| Crystal | Space group | Case | Method | Remark | Result | experiment |
|---|---|---|---|---|---|---|
| AgGaTeSe | I2_12_12_1 | - | GW (G0W0@r²SCAN) | - | calculated lowest direct bandgap 1.52 eV; calculated band-gap energy (incl. SOC) 1.40 eV; calculated Eg^dir (with SOC) 1.40 eV | - |
| non-crystalline TiO2 | - | substitutional chromium on the titanium site (Cr(Ti)), mean over sites | HSE06 | this method missed its lab check; a learned potential made the glass | vertical charge transition level above the VBM, charge +2 to +1 2.50 eV; Ec − E_vert(+2→+1) 1.74 eV | - |
| ScIrZn2 | I4/mmm | 193Ir nuclear gamma resonance (NGR) spectrum | r2SCAN | - | QS(Ir) -0.24 mm/s; principal EFG component Vzz at the Ir site -1.58 ×10²¹ V/m²; Ir-site field-gradient asymmetry parameter 0.00 | - |
| Ca5NbN4F2 | Amm2 | - | r2SCAN | - | E_hull 83 meV atom⁻¹; E_coh 5.06 eV/atom | - |
| cubic SrF2 | Fm-3m | - | LAK | - | elastic constant C44 33.8 GPa; elastic constant C66 33.8 GPa | C44 31.7 GPa (cubic, single crystal, 298 K) |
| Sr2Cu3AuAs4 | P-4m2 | - | r2SCAN | - | magnitude of e²qQ/h at the Au site 8.89 MHz; maximum gold nuclear quadrupole resonance (NQR) frequency 4.45 MHz | - |
| Sb2SiTe4 | R-3m | 121Sb nuclear gamma resonance (NGR) spectrum | r²SCAN+rVV10 | - | e²qQ for Sb -0.44 mm/s; principal EFG component Vzz at the Sb site 1.01 ×10²¹ V/m²; Sb-site field-gradient asymmetry parameter 0.00 | - |
| Nb2V3Mn | R-3m | - | r2SCAN | - | mean spins by Hirshfeld partitioning (Mn) 0.87 μB | - |
| Ba3NiO4 | R-3 | - | r²SCAN+U shifted to the HSE06 gap | - | n⊥c (λ = 589 nm) 2.03; refractive index along the c axis at 589 nm 1.97 | - |
| HfZrW4 | F-43m | - | r2SCAN | - | energy of the lowest-lying plasmon 12.14 eV | - |
| MnFe14Co | Cmmm | - | r²SCAN + spin-orbit coupling | - | magnetic anisotropy energy density 0.038 MJ/m³; E_MCA 0.0028 meV per magnetic atom; anisotropy field 0.036 T; κ (magnetic hardness) 0.08; upper bound on (BH)_max 74 kJ/m³ | - |
| Sc4FeCu | P4/mmm | - | r2SCAN | - | antiferromagnetic transition temperature 865 K; magnon bandwidth 496 meV | - |
| MnRhTiS4 | Cm | - | r²SCAN + spin-orbit coupling | - | Mn orbital moment for magnetization along [−0.56 0 1] 0.006 μ_B; Rh orbital moment for magnetization along [−0.56 0 1] 0.020 μ_B; Ti orbital moment for magnetization along [−0.56 0 1] 0.000 μ_B; m_orb(Mn) for M ∥ b 0.003 μ_B; m_orb(Rh) for M ∥ b 0.022 μ_B | - |
| tetragonal BiOI | - | - | HSE06 + spin-orbit coupling | - | S_undoped(900 K) -551 μV K⁻¹ | - |
| Tl2CdGeTe4 | I-42m | - | r²SCAN+rVV10 | - | Tl root mean square displacement (1D RMSD) at 298 K 0.198 Å; Cd root mean square displacement (1D RMSD) at 298 K 0.161 Å; Ge root mean square displacement (1D RMSD) at 298 K 0.123 Å; Te root mean square displacement (1D RMSD) at 298 K 0.133 Å | - |
| I4mm Pb2ZrTiO6(100) [perovskite (110)] deposited on Fddd Sc2Te3(001) | - | - | r²SCAN+rVV10 with HSE06 band edges | - | valence-band edge of Pb2ZrTiO6 above that of Sc2Te3 -2.75 eV; conduction-band edge of Pb2ZrTiO6 above that of Sc2Te3 0.10 eV | - |